Calculated properties

Formula & Space group & Theory & Result \\
\hline
tetragonal MgNiIr$_2$B & P4/mmm & r²SCAN & real part of the dielectric function at 633 nm 0.19; imaginary part of the dielectric function at 633 nm 17 \\
orthorhombic TiV$_2$Sb & Ama2 & r²SCAN & atomic volume 15.9 A^3/atom \\
triclinic Sr$_6$Bi$_2$O$_{11}$ & P1 & r²SCAN & 44 component of the elastic stiffness tensor in Voigt notation 44.8 GPa; 55 component of the elastic stiffness tensor in Voigt notation 40.6 GPa; 66 component of the elastic stiffness tensor in Voigt notation 37.4 GPa; 14 component of the elastic stiffness tensor in Voigt notation -1.2 GPa; 15 component of the elastic stiffness tensor in Voigt notation 0.5 GPa; 16 component of the elastic stiffness tensor in Voigt notation 4.2 GPa \\
trigonal SrYAu$_2$Zn$_2$ & P-3m1 & r²SCAN & atomic volume 22.9 A^3/atom \\